[r2SCAN] rhombohedral nickel selenide (remark: the magnetic order is undecided): magnetization M = 0.00 μB/atom
[r2SCAN] MgNi2 (Fd-3m): magnetization M = 0.19 μB/atom
[r2SCAN] Sr4LaThW4N12 (Cmmm): magnetization M = 0.00 μB/atom
[PBEsol] stannite-type Cu2HgSiTe4: magnetization M = 0.00 μB/atom
[r2SCAN] ZrMo2N4 (Pnnm): magnetization M = 0.00 μB/atom
[r2SCAN+rVV10] K3AlTe3 (P21/c): magnetization M = 0.00 μB/atom
[r2SCAN] KC2Sb (Immm): magnetization M = 0.00 μB/atom
[r2SCAN] Co21PdAl17Te2 (I4mm) (remark: the magnetic order is undecided): magnetization M = 0.22 μB/atom